Relaxed structures from a DFT study of an O vacancy near the interface of SiO2 on Si0.75Ge0.25(001) strained to Si

They can include metastable forms and reference structures, such as a clean host or a free molecule. Learned potentials proposed many of the starting structures, and made any amorphous part.

A reaction's end (Ge20H9NO68Si113), relaxed in r2SCAN:
211
Lattice="10.8886 0 0 0 10.8886 0 0.5327 0.1803 30.2467" pbc="T T T"
O 2.818 8.208 0.149
O 8.33 2.719 0.242
Si 4.42 4.127 0.626
Si 1.661 7.112 0.592
Si 3.939 9.329 0.627
Si 1.292 1.298 0.709
Si 9.152 9.118 0.739
Si 7.253 1.575 0.758
Si 9.445 3.791 0.828
Si 7.46 7.39 0.752
Si 2.82 5.422 1.834
Si 5.586 8.211 1.936
Si 2.829 0.049 1.97
Si 8.326 5.535 1.963
Si 0.101 8.213 1.964
Si 5.689 2.781 2.052
Si 8.294 10.859 2.09
Si 0.047 2.617 2.173
Si 4.218 1.415 3.322
Si 1.506 4.08 3.31
Si 4.207 6.781 3.252
Si 1.473 9.562 3.343
Si 7.005 4.161 3.396
Si 9.704 6.816 3.373
Si 6.855 9.559 3.403
Si 9.614 1.286 3.515
Si 2.873 8.175 4.648
Si 2.877 2.77 4.708
Ge 5.534 5.453 4.742
Si 8.298 8.196 4.708
Ge 5.51 0.029 4.785
Si 8.312 2.762 4.777
Ge 0.144 5.417 4.755
Ge 0.123 10.829 4.839
Ge 1.518 1.406 6.148
Ge 1.539 6.838 6.128
Ge 6.943 6.849 6.142
Si 4.154 9.504 6.134
Ge 6.932 1.416 6.174
Si 4.192 4.084 6.159
Si 9.663 4.066 6.174
Si 9.609 9.485 6.192
Si 8.301 5.434 7.514
Si 2.869 5.451 7.546
Si 5.541 8.2 7.528
Si 11.004 8.156 7.529
Si 2.841 10.877 7.521
Si 11.009 2.732 7.558
Si 5.548 2.758 7.552
Si 8.289 10.892 7.55
Si 4.184 1.372 8.866
Si 9.632 1.378 8.924
Si 1.507 4.071 8.896
Si 6.95 4.09 8.899
Si 4.204 6.837 8.916
Si 9.65 6.79 8.877
Si 1.474 9.524 8.882
Si 6.911 9.539 8.899
Si 8.291 8.158 10.214
Si 2.871 2.722 10.26
Si 8.295 2.759 10.303
Ge 5.571 5.437 10.296
Ge 10.998 5.408 10.277
Si 2.846 8.216 10.274
Ge 5.514 10.907 10.282
Ge 10.988 10.86 10.298
Si 9.583 9.47 11.642
Ge 1.533 1.357 11.689
Ge 6.871 1.433 11.707
Si 4.198 4.055 11.675
Si 9.659 4.069 11.723
Ge 1.501 6.818 11.668
Ge 6.981 6.831 11.701
Si 4.156 9.564 11.707
Si 2.9 5.438 13.028
Si 10.926 8.118 13.023
Si 5.548 8.214 13.009
Si 8.208 10.828 12.967
Si 11.053 2.714 13.057
Si 8.339 5.443 13.117
Si 5.495 2.786 13.172
Si 2.844 10.897 13.173
Si 9.614 1.263 14.229
Si 1.562 4.095 14.396
Si 4.278 6.816 14.365
Si 1.416 9.405 14.369
Si 6.861 9.541 14.412
Si 6.948 4.14 14.486
Si 9.658 6.814 14.532
Si 4.141 1.438 14.608
Si 8.319 2.615 15.621
Si 10.891 10.758 15.622
Si 2.796 8.03 15.687
Si 8.265 8.269 15.792
Ge 11.089 5.389 15.858
Ge 5.756 5.707 15.893
Ge 5.537 10.889 15.91
Si 3.016 3.076 15.985
O 1.025 0.952 16.318
Si 9.917 3.639 16.951
Si 7.246 1.197 17.133
Si 3.897 9.517 17.05
Si 9.382 9.799 17.122
Si 1.873 6.471 17.201
Si 4.344 4.511 17.292
Si 0.668 2.085 17.426
O 2.1 2.849 17.387
Ge 6.907 7.265 17.466
H 2.812 10.341 17.643
H 3.803 1.409 17.679
O 8.329 10.957 17.681
O 3.119 5.564 17.796
O 6.719 2.174 18.332
H 9.415 4.009 18.287
O 1.086 7.171 18.447
O 9.975 8.965 18.413
N 4.065 1.538 18.644
Si 5.292 8.592 18.63
O 11.186 1.285 18.786
H 4.662 0.758 18.879
Si 5.987 3.542 18.887
O 7.263 4.606 19.067
O 9.527 6.406 19.136
Si 10.594 7.643 19.146
H 3.205 1.429 19.168
Si 7.916 6.08 19.327
O 5.831 9.904 19.499
O 4.766 7.527 19.775
Si 10.845 1.222 20.36
O 5.508 3.309 20.421
O 11.007 8.103 20.644
O 9.254 1.087 20.689
O 7.721 6.4 20.928
O 0.666 10.757 20.927
O 0.513 2.586 20.998
Si 5.604 10.389 21.042
O 4.699 0.822 21.149
Si 4.634 2.416 21.441
O 3.089 2.836 21.358
Si 4.532 7.645 21.381
Si 10.939 9.408 21.596
O 1.526 4.941 21.658
O 3.009 7.212 21.696
O 7.033 10.753 21.658
O 4.842 9.183 21.813
Si 8.581 0.188 21.871
Si 1.639 3.321 21.882
O 9.373 9.671 21.925
O 5.511 6.676 22.216
Si 7.034 6.162 22.38
Si 2.299 6.041 22.557
O 7.065 4.602 22.834
O 5.248 2.66 22.916
O 0.845 9.139 22.968
O 8.742 0.968 23.269
O 3.453 5.217 23.337
O 1.34 2.883 23.403
O 7.724 7.025 23.568
O 1.341 6.68 23.684
Si 6.25 3.573 23.792
H 1.859 3.264 24.119
Si 0.687 8.074 24.171
O 10.034 7.794 24.475
O 7.216 2.596 24.639
Si 8.092 1.237 24.716
O 5.387 4.435 24.861
Si 3.937 5.136 24.868
Si 8.594 7.262 24.913
O 7.177 10.843 25.149
O 4.034 6.604 25.528
O 1.384 8.649 25.49
O 2.795 4.207 25.561
O 9.325 1.47 25.736
O 8.733 5.854 25.723
O 7.963 8.404 25.884
O 5.441 8.85 25.933
Si 6.882 9.585 26.14
H 2.838 10.633 26.087
O 0.769 2.72 26.389
Si 4.539 7.683 26.629
Si 2.151 9.467 26.653
Si 10.161 2.267 26.859
Si 2.048 3.59 26.855
O 9.36 3.644 27.193
Si 8.972 5.223 27.197
O 3.252 8.427 27.276
O 3.111 2.631 27.6
O 5.288 4.166 27.637
O 6.927 10.196 27.647
O 5.392 6.847 27.736
O 1.636 4.818 27.81
O 1.086 9.983 27.76
O 10.184 6.06 27.908
O 5.375 1.46 27.956
O 7.601 5.389 28.03
O 10.348 1.22 28.09
Si 4.576 2.833 28.248
Si 6.019 5.464 28.309
Si 6.156 0.25 28.714
Si 0.577 5.561 28.777
Si 11.027 10.8 28.786
O 9.923 9.781 29.41
O 1.373 6.765 29.505
O 5.104 10.217 29.533
H 7.711 7.334 29.564
O 7.222 0.957 29.695
O 4.447 3.126 29.836
O 10.91 4.482 29.836
O 5.768 5.385 29.917
H 2.364 2.446 29.999
O 0.982 0.378 30.078

A reaction's end (Ge20H9NO68Si113), relaxed in r2SCAN:
211
Lattice="10.8886 0 0 0 10.8886 0 0.5327 0.1803 30.2467" pbc="T T T"
O 2.815 8.204 0.147
O 8.327 2.718 0.24
Si 4.404 4.122 0.634
Si 1.659 7.108 0.59
Si 3.934 9.327 0.623
Si 1.281 1.283 0.705
Si 7.45 7.383 0.743
Si 9.139 9.11 0.729
Si 7.248 1.577 0.758
Si 9.445 3.784 0.827
Si 2.811 5.42 1.838
Si 5.579 8.206 1.929
Si 2.823 0.043 1.964
Si 5.679 2.774 2.048
Si 8.318 5.529 1.952
Si 0.09 8.207 1.952
Si 8.287 10.852 2.081
Si 0.044 2.61 2.17
Si 4.202 6.778 3.248
Si 4.211 1.405 3.316
Si 1.497 4.074 3.306
Si 1.463 9.555 3.331
Si 6.997 4.156 3.385
Si 9.695 6.809 3.361
Si 6.848 9.553 3.394
Si 9.608 1.277 3.506
Si 2.863 8.171 4.638
Si 2.867 2.76 4.696
Ge 0.132 5.411 4.744
Ge 5.527 5.444 4.733
Si 8.289 8.187 4.695
Si 8.304 2.754 4.763
Ge 0.115 10.817 4.829
Ge 5.501 10.909 4.776
Ge 1.51 1.393 6.134
Si 4.179 4.073 6.143
Ge 1.527 6.832 6.113
Ge 6.937 6.838 6.13
Si 4.145 9.497 6.123
Ge 6.922 1.409 6.159
Si 9.653 4.056 6.16
Si 9.599 9.474 6.178
Si 5.532 2.747 7.534
Si 11.001 2.719 7.537
Si 2.855 5.441 7.524
Si 8.292 5.422 7.503
Si 10.992 8.146 7.514
Si 5.531 8.189 7.51
Si 2.831 10.867 7.512
Si 8.277 10.882 7.53
Si 4.176 1.361 8.858
Si 9.621 1.367 8.897
Si 1.496 4.061 8.874
Si 6.927 4.081 8.877
Si 4.19 6.824 8.89
Si 9.641 6.78 8.863
Si 1.462 9.51 8.868
Si 6.901 9.527 8.879
Si 2.869 2.728 10.24
Si 8.281 8.151 10.197
Si 8.267 2.736 10.265
Ge 5.56 5.44 10.275
Ge 10.986 5.389 10.258
Si 2.832 8.19 10.252
Ge 5.501 10.88 10.269
Ge 10.974 10.851 10.273
Ge 1.522 1.359 11.645
Si 9.578 9.457 11.623
Ge 6.872 1.397 11.684
Si 4.201 4.058 11.661
Si 9.606 4.062 11.675
Ge 1.5 6.786 11.652
Ge 6.96 6.838 11.687
Si 4.145 9.524 11.689
Si 10.992 2.698 12.978
Si 2.908 5.429 13.039
Si 10.915 8.087 12.988
Si 5.541 8.205 13.033
Si 8.194 10.789 12.965
Si 5.508 2.768 13.126
Si 8.302 5.439 13.091
Si 2.824 10.875 13.108
Si 9.603 1.247 14.192
Si 1.464 4.087 14.303
Si 1.401 9.396 14.306
Si 4.288 6.811 14.419
Si 4.153 1.393 14.507
Si 6.941 4.115 14.476
Si 9.607 6.824 14.498
Si 6.85 9.535 14.456
Si 8.374 2.635 15.592
Si 10.848 10.702 15.566
Si 2.827 8.144 15.681
Si 2.899 2.958 15.763
Ge 11.068 5.43 15.785
Si 8.222 8.215 15.846
Ge 5.57 10.975 15.926
Ge 5.778 5.637 15.968
O 1.031 0.816 16.296
Si 10.037 3.612 16.887
Si 4.064 4.479 17.018
Si 1.806 6.586 17.092
Si 3.993 9.586 17.084
Si 9.351 9.793 17.117
Si 7.305 1.29 17.151
O 2.222 2.64 17.296
Si 0.733 1.985 17.376
O 2.969 5.553 17.64
Ge 7.002 7.083 17.587
O 8.339 10.99 17.665
H 3.051 10.468 17.836
H 4.258 2.44 18.21
H 9.585 3.975 18.237
O 6.854 2.317 18.322
N 4.527 3.404 18.403
O 1.136 7.311 18.383
O 9.971 9.023 18.435
Si 5.382 8.544 18.614
O 11.204 1.248 18.754
H 5.842 5.093 18.965
H 3.91 3.683 19.171
Si 6.37 3.693 19.155
Si 10.689 7.759 19.171
O 9.713 6.467 19.262
O 7.918 4.374 19.399
O 5.955 9.871 19.432
Si 8.17 5.973 19.489
O 4.728 7.579 19.774
Si 10.968 1.311 20.348
O 5.941 3.173 20.639
O 11.155 8.247 20.64
O 9.389 1.261 20.744
O 0.759 2.682 20.834
Si 5.688 10.449 20.93
O 4.713 0.85 20.989
O 7.83 6.419 21.033
O 0.77 10.875 20.996
O 3.348 3.051 21.181
Si 4.591 7.725 21.385
Si 4.806 2.401 21.462
O 7.098 10.93 21.525
O 1.661 5.026 21.607
Si 11.008 9.524 21.618
Si 8.642 0.31 21.835
Si 1.862 3.408 21.754
O 3.069 7.348 21.772
O 4.988 9.253 21.781
O 9.422 9.78 21.854
O 5.549 6.709 22.186
Si 7.049 6.169 22.434
Si 2.36 6.131 22.563
O 7.024 4.611 22.903
O 5.239 2.574 23.013
O 0.831 9.219 23.028
O 1.618 2.847 23.244
O 8.742 1.005 23.282
O 3.496 5.296 23.359
O 7.687 7.036 23.646
O 1.333 6.723 23.653
Si 6.234 3.55 23.85
H 2.046 3.255 24.004
Si 0.678 8.102 24.184
O 10.025 7.803 24.477
Si 8.094 1.235 24.735
O 7.226 2.601 24.701
O 5.358 4.404 24.913
Si 3.933 5.151 24.898
Si 8.599 7.271 24.958
O 7.186 10.829 25.142
O 2.76 4.22 25.533
O 1.378 8.622 25.526
O 4.034 6.601 25.587
O 9.323 1.445 25.764
O 8.751 5.857 25.752
O 7.988 8.412 25.942
O 5.457 8.843 25.946
H 2.82 10.631 26.072
Si 6.892 9.588 26.155
O 0.757 2.709 26.367
Si 4.55 7.695 26.665
Si 2.151 9.469 26.664
Si 2.029 3.59 26.831
Si 10.16 2.26 26.872
O 9.365 3.639 27.21
Si 8.97 5.216 27.223
O 3.267 8.454 27.3
O 3.101 2.643 27.575
O 5.266 4.187 27.654
O 6.92 10.22 27.651
O 1.612 4.813 27.79
O 5.403 6.868 27.779
O 1.091 9.99 27.774
O 10.168 6.059 27.947
O 5.358 1.477 27.965
O 7.593 5.374 28.045
O 10.361 1.228 28.113
Si 4.553 2.848 28.249
Si 6.014 5.47 28.332
Si 6.142 0.266 28.717
Si 0.577 5.553 28.783
Si 11.02 10.793 28.798
O 9.906 9.77 29.398
O 1.386 6.754 29.5
O 5.094 10.224 29.532
H 7.697 7.332 29.554
O 7.211 0.967 29.696
O 4.407 3.138 29.838
O 10.929 4.469 29.847
O 5.769 5.379 29.94
H 2.335 2.408 29.962
O 0.955 0.346 30.113

A reaction's end (Ge20H9NO68Si113), relaxed in r2SCAN:
211
Lattice="10.8886 0 0 0 10.8886 0 0.5327 0.1803 30.2467" pbc="T T T"
O 2.858 8.209 0.131
O 8.367 2.721 0.223
Si 4.434 4.124 0.586
Si 1.701 7.11 0.566
Si 3.98 9.331 0.602
Si 1.334 1.292 0.672
Si 7.285 1.579 0.733
Si 7.5 7.399 0.725
Si 9.194 9.13 0.703
Si 9.479 3.792 0.812
Si 2.852 5.421 1.818
Si 2.869 0.054 1.947
Si 8.358 5.541 1.942
Si 0.137 8.217 1.935
Si 5.624 8.214 1.916
Si 5.714 2.787 2.018
Si 0.081 2.607 2.146
Si 8.329 10.863 2.066
Si 4.242 6.785 3.233
Si 4.254 1.42 3.302
Si 1.536 4.076 3.289
Si 1.508 9.568 3.319
Si 7.031 4.167 3.37
Si 9.738 6.824 3.351
Si 6.892 9.563 3.383
Si 9.645 1.29 3.497
Si 2.907 8.184 4.63
Si 2.912 2.774 4.691
Ge 0.176 5.421 4.734
Ge 5.567 5.46 4.725
Si 8.334 8.202 4.692
Ge 5.547 0.036 4.766
Si 8.343 2.772 4.757
Ge 0.158 10.834 4.821
Ge 1.552 1.411 6.134
Si 4.225 4.093 6.143
Ge 1.571 6.845 6.109
Ge 6.977 6.856 6.129
Si 4.189 9.514 6.121
Ge 6.964 1.425 6.159
Si 9.695 4.075 6.159
Si 9.643 9.493 6.177
Si 0.158 2.743 7.545
Si 5.582 2.77 7.538
Si 8.336 5.446 7.506
Si 2.901 5.461 7.53
Si 0.149 8.165 7.515
Si 5.575 8.209 7.517
Si 2.878 10.887 7.517
Si 8.324 10.903 7.536
Si 4.216 1.394 8.863
Si 9.668 1.388 8.911
Si 1.543 4.086 8.889
Si 6.984 4.099 8.89
Si 4.234 6.846 8.905
Si 9.682 6.806 8.871
Si 1.507 9.528 8.874
Si 6.945 9.552 8.889
Si 8.326 8.179 10.214
Si 2.909 2.749 10.266
Si 8.335 2.769 10.294
Ge 5.603 5.448 10.285
Ge 11.033 5.424 10.27
Si 2.874 8.218 10.271
Ge 5.551 10.925 10.272
Ge 11.023 10.87 10.287
Si 9.622 9.49 11.648
Ge 1.559 1.377 11.679
Ge 6.92 1.44 11.701
Si 4.242 4.081 11.691
Si 9.696 4.085 11.717
Ge 1.531 6.82 11.681
Ge 7.008 6.844 11.69
Si 4.182 9.584 11.686
Si 10.958 8.133 13.034
Si 5.576 8.242 12.985
Si 8.256 10.85 12.986
Si 11.083 2.73 13.06
Si 2.932 5.451 13.062
Si 8.372 5.46 13.106
Si 5.556 2.796 13.168
Si 2.871 10.914 13.153
Si 9.642 1.307 14.265
Si 1.612 4.064 14.423
Si 4.287 6.895 14.368
Si 1.43 9.453 14.369
Si 6.891 9.548 14.403
Si 7.006 4.155 14.496
Si 9.671 6.83 14.535
Si 4.204 1.426 14.576
Si 10.897 10.782 15.647
Si 8.379 2.66 15.698
Si 2.84 8.155 15.724
Ge 11.124 5.397 15.825
Ge 5.784 5.752 15.833
Si 8.251 8.266 15.81
Ge 5.583 10.896 15.9
Si 3.098 3.001 15.991
O 1.052 0.885 16.434
Si 10.057 3.632 16.997
Si 7.235 1.214 17.144
Si 1.892 6.519 17.118
Si 3.951 9.632 17.134
Si 9.361 9.814 17.117
Si 4.364 4.545 17.184
Si 0.818 2.069 17.513
O 2.323 2.693 17.46
Ge 6.865 7.258 17.476
O 3.126 5.582 17.724
O 8.333 10.987 17.697
H 2.993 10.588 17.753
O 6.551 2.144 18.321
H 9.572 4.001 18.342
O 1.097 7.164 18.405
O 9.983 8.971 18.394
Si 5.28 8.579 18.7
Si 5.981 3.613 18.793
O 0.417 1.435 18.933
O 7.306 4.569 19.025
O 9.537 6.373 19.024
Si 10.582 7.626 19.082
Si 7.93 6.069 19.281
O 5.993 9.836 19.496
O 4.66 7.607 19.887
H 2.645 6.292 20.012
O 5.243 3.455 20.224
H 1.337 5.338 20.316
H 2.826 4.71 20.449
Si 10.88 1.163 20.457
O 9.264 1.071 20.649
N 2.282 5.56 20.613
O 10.968 7.974 20.614
O 4.696 0.922 20.771
O 0.61 10.602 20.849
O 7.771 6.389 20.873
Si 5.621 10.504 20.935
Si 4.597 2.44 21.316
O 0.509 2.364 21.373
O 3.049 2.837 21.439
Si 4.544 7.815 21.535
Si 10.83 9.299 21.544
O 6.983 10.967 21.643
O 9.236 9.579 21.735
Si 8.567 0.165 21.808
O 4.839 9.391 21.808
O 3.099 7.385 22.035
Si 1.678 2.962 22.326
O 5.681 6.935 22.273
Si 7.125 6.237 22.363
Si 2.32 5.917 22.527
O 1.333 4.506 22.573
O 5.395 2.597 22.705
O 7.042 4.664 22.763
O 0.659 9.092 22.949
O 8.887 0.811 23.249
O 3.651 5.226 23.205
O 7.969 7.003 23.517
O 1.882 2.045 23.635
Si 6.303 3.531 23.666
O 1.398 6.673 23.658
Si 0.766 8.047 24.172
H 1.369 2.228 24.43
O 7.335 2.563 24.447
Si 8.181 1.201 24.644
O 10.184 7.734 24.727
O 5.41 4.262 24.797
Si 4.032 5.111 24.759
Si 8.691 7.235 24.95
O 7.241 10.849 25.133
O 4.244 6.572 25.424
O 1.579 8.759 25.356
O 2.836 4.328 25.514
O 9.395 1.489 25.676
O 8.706 5.814 25.752
O 7.989 8.39 25.856
O 5.483 8.878 25.913
Si 6.931 9.588 26.116
H 3.014 10.643 26.232
O 0.832 2.736 26.251
Si 4.634 7.646 26.564
Si 2.273 9.444 26.636
Si 10.244 2.263 26.803
Si 2.107 3.631 26.754
O 9.453 3.625 27.195
Si 9.017 5.195 27.214
O 3.313 8.32 27.225
O 3.16 2.656 27.501
O 5.353 4.164 27.603
O 6.978 10.204 27.625
O 5.507 6.841 27.685
O 1.151 9.896 27.729
O 1.641 4.781 27.78
O 5.402 1.458 27.931
O 10.221 6.06 27.901
O 10.482 1.199 28.008
O 7.671 5.322 28.093
Si 4.608 2.841 28.191
Si 6.079 5.452 28.291
Si 6.193 0.253 28.685
Si 11.116 10.766 28.732
Si 0.618 5.552 28.754
O 9.977 9.797 29.377
O 1.431 6.75 29.477
H 7.739 7.341 29.54
O 5.145 10.217 29.51
O 7.254 0.964 29.671
O 4.456 3.139 29.782
O 10.952 4.491 29.835
O 5.776 5.397 29.894
O 1.07 0.353 30.024
H 2.392 2.457 29.97

A reaction's end (Ge20H9NO68Si113), relaxed in r2SCAN:
211
Lattice="10.8886 0 0 0 10.8886 0 0.5327 0.1803 30.2467" pbc="T T T"
O 2.841 8.214 0.126
O 8.342 2.728 0.24
Si 4.435 4.114 0.615
Si 1.685 7.116 0.57
Si 3.966 9.333 0.602
Si 1.316 1.308 0.696
Si 7.48 7.398 0.732
Si 9.174 9.127 0.717
Si 7.272 1.582 0.764
Si 9.445 3.801 0.844
Si 2.838 5.423 1.814
Si 2.86 0.06 1.945
Si 0.121 8.218 1.94
Si 5.606 8.217 1.917
Si 5.704 2.784 2.049
Si 8.33 5.548 1.962
Si 8.318 10.862 2.081
Si 0.062 2.619 2.161
Si 4.225 6.788 3.231
Si 4.237 1.416 3.312
Si 1.521 4.085 3.291
Si 1.495 9.572 3.314
Si 7.014 4.172 3.389
Si 9.722 6.826 3.355
Si 6.873 9.563 3.386
Si 9.633 1.292 3.506
Si 2.89 8.186 4.625
Si 2.891 2.774 4.687
Ge 0.16 5.425 4.734
Ge 5.546 5.465 4.728
Si 8.316 8.202 4.689
Ge 5.529 0.033 4.77
Si 8.329 2.772 4.763
Ge 0.148 10.833 4.819
Ge 1.537 1.411 6.129
Si 4.202 4.093 6.131
Ge 1.554 6.85 6.102
Ge 6.962 6.857 6.125
Si 4.17 9.512 6.117
Ge 6.945 1.426 6.154
Si 9.681 4.076 6.158
Si 9.627 9.493 6.166
Si 0.142 2.74 7.536
Si 5.555 2.771 7.522
Si 8.317 5.444 7.5
Si 2.883 5.461 7.514
Si 5.558 8.208 7.507
Si 11.018 8.166 7.503
Si 2.859 10.886 7.509
Si 8.307 10.901 7.52
Si 4.197 1.396 8.85
Si 9.648 1.384 8.89
Si 1.531 4.085 8.868
Si 6.951 4.098 8.87
Si 4.216 6.842 8.885
Si 9.666 6.808 8.857
Si 1.486 9.526 8.861
Si 6.929 9.553 8.87
Ge 11.022 5.42 10.241
Si 2.858 8.21 10.246
Si 8.306 8.179 10.194
Ge 5.537 10.928 10.247
Si 2.892 2.753 10.251
Si 8.297 2.757 10.256
Ge 5.579 5.45 10.271
Ge 11 10.869 10.269
Si 9.655 4.08 11.648
Si 9.602 9.486 11.628
Si 4.171 9.579 11.647
Ge 1.535 1.38 11.65
Ge 6.9 1.431 11.688
Si 4.227 4.079 11.681
Ge 1.528 6.804 11.654
Ge 6.986 6.85 11.668
Si 11.011 2.724 12.991
Si 10.945 8.115 12.987
Si 5.559 8.251 12.966
Si 8.228 10.834 12.976
Si 2.915 5.44 13.058
Si 8.352 5.445 13.051
Si 2.864 10.911 13.099
Si 5.546 2.796 13.151
Si 9.605 1.307 14.238
Si 1.494 4.067 14.347
Si 1.425 9.445 14.293
Si 4.279 6.912 14.353
Si 6.867 9.544 14.415
Si 4.167 1.428 14.525
Si 7.006 4.162 14.467
Si 9.65 6.812 14.475
Si 10.899 10.768 15.563
Si 8.366 2.669 15.691
Si 2.807 8.164 15.677
Si 2.968 2.999 15.837
Ge 11.09 5.424 15.795
Ge 5.805 5.765 15.795
Si 8.274 8.238 15.778
Ge 5.563 10.941 15.893
O 1.081 0.877 16.306
H 5.417 3.204 16.756
Si 4.376 4.404 16.937
Si 10.085 3.621 16.959
Si 7.281 1.184 17.135
Si 1.897 6.511 17.074
Si 3.959 9.607 17.081
Si 9.42 9.774 17.073
Si 0.832 2.021 17.423
O 2.336 2.648 17.394
O 3.118 5.537 17.51
Ge 6.96 7.184 17.48
O 8.366 10.923 17.643
H 3.038 10.513 17.826
H 9.664 3.978 18.327
O 1.172 7.165 18.397
O 10.052 8.963 18.367
O 6.782 2.01 18.482
Si 5.343 8.542 18.586
O 0.39 1.252 18.782
N 4.852 4.211 18.764
O 9.641 6.416 19.141
Si 10.701 7.661 19.103
Si 6.402 3.379 19.223
H 4.069 3.712 19.202
O 7.567 4.49 19.171
H 4.802 5.143 19.19
Si 8.064 6.053 19.366
O 5.927 9.819 19.47
O 4.772 7.476 19.732
Si 10.997 1.202 20.36
O 11.096 8.11 20.61
O 9.404 1.141 20.715
O 6.018 2.978 20.727
O 0.776 10.729 20.945
O 0.766 2.531 20.989
O 7.844 6.327 20.972
Si 5.694 10.335 20.987
O 4.71 0.72 21.141
O 3.407 2.95 21.205
Si 4.597 7.6 21.348
Si 4.833 2.271 21.572
Si 11.01 9.39 21.588
O 7.115 10.808 21.567
O 1.656 4.856 21.726
O 3.075 7.184 21.702
Si 8.664 0.214 21.835
Si 1.931 3.249 21.837
O 4.99 9.111 21.795
O 9.44 9.685 21.885
O 5.572 6.577 22.119
Si 7.085 6.095 22.394
Si 2.402 6.008 22.593
O 7.082 4.539 22.873
O 0.878 9.096 22.977
O 5.284 2.515 23.098
O 8.79 0.974 23.251
O 1.992 2.658 23.337
O 3.59 5.235 23.357
O 7.711 6.987 23.593
O 1.405 6.638 23.687
Si 6.302 3.518 23.879
H 1.258 2.697 23.953
Si 0.717 8.019 24.17
O 10.059 7.715 24.427
Si 8.179 1.215 24.722
O 7.324 2.588 24.71
O 5.454 4.403 24.929
Si 4.024 5.152 24.9
Si 8.62 7.224 24.916
O 7.275 10.818 25.147
O 4.172 6.646 25.488
O 1.378 8.586 25.511
O 2.855 4.334 25.635
O 9.445 1.433 25.704
O 8.752 5.814 25.718
O 8.029 8.382 25.893
O 5.511 8.882 25.968
H 2.843 10.582 26.026
Si 6.966 9.581 26.16
O 0.828 2.74 26.284
Si 4.617 7.694 26.635
Si 2.18 9.426 26.639
Si 10.247 2.261 26.833
Si 2.101 3.598 26.835
O 9.421 3.618 27.173
Si 9.011 5.194 27.195
O 3.301 8.408 27.258
O 3.153 2.606 27.554
O 5.319 4.161 27.64
O 5.456 6.845 27.742
O 7.017 10.214 27.655
O 1.138 9.957 27.76
O 5.418 1.454 27.94
O 1.638 4.741 27.865
O 10.223 6.046 27.88
O 7.645 5.348 28.037
O 10.464 1.235 28.07
Si 4.605 2.821 28.232
Si 6.062 5.449 28.314
Si 6.2 0.251 28.708
Si 0.597 5.554 28.783
Si 11.087 10.791 28.779
O 9.951 9.801 29.388
O 1.406 6.77 29.475
H 7.731 7.334 29.544
O 5.142 10.202 29.501
O 7.244 0.965 29.701
O 4.461 3.115 29.82
O 10.899 4.521 29.862
O 5.802 5.37 29.918
H 2.357 2.456 29.966
O 1.034 0.354 30.079
